According to r2SCAN meta-GGA, Al2 As1 In2 Sb3 (Pmm2) has a minimum optical phonon frequency ω$_{min}$ at the Γ point (imaginary modes negative) of 43.21 cm^-1. At the DFT (PBEsol) level, SiGe7 (P-43m) (+1% biaxial strain in the (110) plane) shows a minimum optical phonon frequency ω$_{min}$ at the Γ point (imaginary modes negative) of 72.45 cm^-1. According to DFT (PBEsol), As1 O3 Pb1 (Fm-3m) (at 8 GPa) has a minimum optical phonon frequency ω$_{min}$ at the Γ point (imaginary modes negative) of -110.2 cm^-1. According to MACE-MPA-0 (machine-learned potential), La1 O3 Sc1 (C2/c) has a minimum optical phonon frequency ω$_{min}$ at the Γ point (imaginary modes negative) of 45.76 cm^-1. According to r2SCAN meta-GGA, CuGeAs (F-43m) has a minimum optical phonon frequency ω$_{min}$ at the Γ point (imaginary modes negative) of 70.21 cm^-1. According to SevenNet-l3i5 (machine-learned potential), cubic double perovskite ScPb$_2$SbO$_6$ has a minimum optical phonon frequency ω$_{min}$ at the Γ point (imaginary modes negative) of -124.6 cm^-1. At the SevenNet-l3i5 (machine-learned potential) level, Ag2 Al1 Ga1 O4 (P-3m1) shows a minimum optical phonon frequency ω$_{min}$ at the Γ point (imaginary modes negative) of 41.17 cm^-1. At the PET-MAD-S 1.6 (machine-learned potential) level, a sheet of Br4 Hg1 Zn1 (+1.2% equibiaxial in-plane strain) shows a minimum optical phonon frequency ω$_{min}$ at the Γ point (imaginary modes negative) of 35.28 cm^-1.